Computed values

Q: What does HSE06 hybrid DFT give for antimony substituting for vanadium (Sb(V)) in Ca3V2O8 (calcium vanadium oxide) (C2/m) (on 1 of 8 sublattice sites)?
A: The computed maximum bandgap in the neighbourhood of the Fermi energy is 5.168 eV and the computed occupied-unoccupied gap is 5.168 eV.
As measured, undoped Ca3V2O8 (R3c) has an optical gap of 3.5 eV (fundamental absorption boundary, optical absorption).